1. K3NpO2F5 in I41/a: r2SCAN formation energy -3.2 eV/atom
2. ZrLa2CaAs4 in P2/m, no. 10: r2SCAN+rVV10 formation energy -1.6 eV/atom
3. NpAc2O6 in Pnnm, no. 58: r2SCAN+U formation energy -3.4 eV/atom
4. C12H12N4O2S in P-1: r2SCAN+rVV10 formation energy -0.1 eV/atom
5. Al2ZnNi3 in P4/mmm, no. 123: r2SCAN formation energy -0.5 eV/atom
6. NpNaK2Br6 in P2_1/c, no. 14: r2SCAN+U formation energy -2.0 eV/atom
7. TaRb3H8 in C2/c, no. 15: r2SCAN formation energy -0.3 eV/atom
8. LaPuH2Cl4 in P-6m2: r2SCAN+rVV10 formation energy -2.0 eV/atom
9. (NH4)2Co(H2P2O7)2·2H2O in P-1, no. 2: r2SCAN+U+rVV10 formation energy -1.5 eV/atom
10. Ag3Mg9Ca in C2/m, no. 12: r2SCAN formation energy -0.1 eV/atom
11. GaRh5Hf2B2 in P4/mbm, no. 127: r2SCAN formation energy -0.9 eV/atom
12. NbHg2F6 in P-31m, no. 162: r2SCAN+rVV10 formation energy -2.6 eV/atom
13. YCu11Al in C2/m: r2SCAN formation energy -0.1 eV/atom
14. Pd4La3Si2 in C2/m, no. 12: r2SCAN formation energy -0.9 eV/atom
15. TaCr4Ga in F-43m: r2SCAN formation energy 0.2 eV/atom
16. SnLiI3 in Cmc2_1, no. 36: r2SCAN+rVV10 formation energy -0.8 eV/atom
17. NiIr2 in Cmcm: r2SCAN formation energy 0.1 eV/atom
18. C12H15ClN2O2S in P-1: r2SCAN+rVV10 formation energy -0.2 eV/atom
19. BiAu2Na4Sb in Amm2, no. 38: r2SCAN+rVV10 formation energy -0.5 eV/atom
20. PtRhSr in Imma, no. 74: r2SCAN formation energy -0.7 eV/atom
21. Cs2RbMnCl6 in I4/mmm: r2SCAN+U+rVV10 formation energy -1.9 eV/atom
22. Mn2CdSrF8 in Cmmm, no. 65: r2SCAN+U formation energy -3.1 eV/atom
23. RhMo2Ti8 in C2/m, no. 12: r2SCAN formation energy -0.2 eV/atom
24. Ti4GeSiC2 in P-6m2: r2SCAN formation energy -0.9 eV/atom
25. RhAgKF6 in P312, no. 149: r2SCAN formation energy -2.0 eV/atom
26. SnPd5Te2 in I4/mmm, no. 139: r2SCAN+rVV10 formation energy -0.5 eV/atom
27. AlGa2Ta in I4/mmm, no. 139: r2SCAN formation energy -0.2 eV/atom
28. Sc2MnLi3S6 in C2/m, no. 12: r2SCAN formation energy -1.7 eV/atom
29. Sm2LaTl3Te6 in C2/m, no. 12: r2SCAN+rVV10 formation energy -1.3 eV/atom
30. PtFe2 in I4_1/amd, no. 141: r2SCAN formation energy -0.2 eV/atom
31. C18H11BF5NO in P-1, no. 2: r2SCAN+rVV10 formation energy -0.5 eV/atom
32. C18H13ClN2O in P-1, no. 2: r2SCAN+rVV10 formation energy 0.0 eV/atom